O interstitial near the amorphous HfO2/amorphous InGa3Zn2O8 interface, 1.1 Å into the amorphous InGa3Zn2O8 from interface 1, bonded to 1 Hf + 1 O at charge +2, bonded to 1 Ga + 1 Hf + 1 In at charge -2 / HSE06 (remark: one site in one model; this method missed its lab check) / E(+2/+1) − EV, with EV of amorphous InGa3Zn2O8: 1.35 eV / depth of the (+2/+1) defect level below the conduction band edge of amorphous InGa3Zn2O8: 1.51 eV / E(+2/+1) − EV, with EV of amorphous HfO2: 0.82 eV / depth of the (+2/+1) defect level below the conduction band edge of amorphous HfO2: 4.73 eV / E(+1/0) − EV, with EV of amorphous InGa3Zn2O8: 1.41 eV / depth of the (+1/0) defect level below the conduction band edge of amorphous InGa3Zn2O8: 1.45 eV